crystal  space group  case  theory  remark  energy relative to the P4/mmm phase [meV per atom]
ZrCe<sub>3</sub>O<sub>8</sub>  C2/c  -  DFT-PBEsol  -  -6.43
TiSnSr<sub>2</sub>O<sub>6</sub>  Fm-3m  -  DFT-PBE  doubtful: it includes the strain energy of another functional's geometry  -8.98
TiZrBa<sub>2</sub>O<sub>6</sub>  Fm-3m  -  RPBE  doubtful: it includes the strain energy of another functional's geometry  -8.01
TiSnBa<sub>2</sub>O<sub>6</sub>  P4/mmm  initialized in orthorhombic Pmm2  MACE-MPA-0 (machine-learned potential)  -  0.00
CuCl<sub>2</sub>  Fm-3m  -  DFT (LDA)  doubtful: it includes the strain energy of another functional's geometry  189.1
InCu  R-3m  -  WC  doubtful: it includes the strain energy of another functional's geometry  44.66
Mg3ZnO4  Pm-3m  -  LDA (VWN)  doubtful: it includes the strain energy of another functional's geometry  -2.57
TiZrPb<sub>2</sub>O<sub>6</sub>  I4mm  -  WC  doubtful: it includes the strain energy of another functional's geometry  -40.20
MoW  Cmmm  -  MACE-MPA-0 (machine-learned potential)  -  4.33
TiZrSr<sub>2</sub>O<sub>6</sub>  Amm2  -  TPSS  -  0.00
SnZrPb<sub>2</sub>O<sub>6</sub>  R3m  -  DFT (LDA)  doubtful: it includes the strain energy of another functional's geometry  -49.96
LiInO2  R-3m  -  DFT (LDA)  doubtful: it includes the strain energy of another functional's geometry  -258.5
CoCdO<sub>3</sub>  Pm-3m  -  SevenNet-l3i5 (machine-learned potential)  -  0.00
BiNaTe<sub>2</sub>  I4<sub>1</sub>/amd  -  MACE-MPA-0 (machine-learned potential)  -  -65.02
CuNi  Pm-3m  -  MACE-MPA-0 (machine-learned potential)  -  46.53
SnPb  R-3m  initial structure: CuPt type  PET-OMAD-S (machine-learned potential)  -  -93.89
TiZrSn<sub>2</sub>O<sub>6</sub>  R3m  -  DFT-PBE  doubtful: it includes the strain energy of another functional's geometry  -110.9
Cd<sub>2</sub>SSe  R-3m  -  DFT-PBEsol  -  -7.54
Zr<sub>2</sub>LaNaO<sub>6</sub>  Fm-3m  -  DFT-PBEsol  -  99.58
β-NiZn  Pm-3m  -  SevenNet-l3i5 (machine-learned potential)  -  5.19
BiNaS<sub>2</sub>  Fdd2  -  DFT-PBE  -  -76.79
CaSrSn2O6  Amm2  -  rigid-ion Morse (force field)  -  -0.09
Sr2ZrRuO6  P4/mmm  started as P4mm  DFT-r2SCAN  doubtful: it includes the strain energy of another functional's geometry  0.01
Ca2ZrTiO6  Fm-3m  -  DFT-PBEsol  -  -15.45
TiHfPb<sub>2</sub>O<sub>6</sub>  P4mm  -  DFT-PBE  -  -41.87
BiAgSe<sub>2</sub>  I4<sub>1</sub>/amd  -  revPBE+D3(BJ)  -  -54.36
ZrHfO<sub>4</sub>  I4<sub>1</sub>/a  -  MACE-MPA-0 (machine-learned potential)  -  -32.56
SnHfSr<sub>2</sub>O<sub>6</sub>  P4/mmm  P4mm before relaxation  DFT-PBE  doubtful: it includes the strain energy of another functional's geometry  -0.10
B2 NbRu  Pm-3m  -  PET-OMat-S (machine-learned potential)  -  13.46
HfZrBa<sub>2</sub>O<sub>6</sub>  P4/mmm  input space group Pmmm, No. 47  DFT-PBE  -  0.00
MgZnO2  P3m1  -  vdW-DF-cx  -  74.23
TaInSr<sub>2</sub>O<sub>6</sub>  Fm-3m  -  DFT (LDA)  doubtful: it includes the strain energy of another functional's geometry  -55.51